HSE gives La at the Al position complexed with La at the Al position in alpha-Al2O3 (space group R-3c) (charge -1, spin 1/2, about C1 symmetry, nucleus: O with 3 Al at 1.81 to 2.01 Å and 1 La at 2.45 Å, 2.45 Å from the atom with the most spin) an isotropic ¹⁷O hyperfine coupling a of -57.1 MHz, an axial ¹⁷O hyperfine coupling b (A∥ = a + 2b) of -3.40 MHz, a quadrupole coupling eQVzz/h of ¹⁷O of 3.73 MHz, a field-gradient asymmetry η of 0.54, a net spin on the atom (in its Voronoi cell) of 0.066 electrons and a net s spin on the atom (in its PAW sphere) of 0.006 electrons.
HSE predicts that an Ag interstitial defect in monoclinic HfO2 (charge 0, spin 1/2, about C1 symmetry, nucleus: O with 3 Hf at 2.15 to 2.16 Å and 1 Ag at 2.18 Å, 2.18 Å from the atom with the most spin) (remark: this charge is never the stable one) has an isotropic ¹⁷O hyperfine coupling a of -28.6 MHz, an axial ¹⁷O hyperfine coupling b (A∥ = a + 2b) of -13.2 MHz, a net spin on the atom (in its Voronoi cell) of 0.080 electrons, a net s spin on the atom (in its PAW sphere) of 0.004 electrons and a net p spin on the atom (in its PAW sphere) of 0.063 electrons.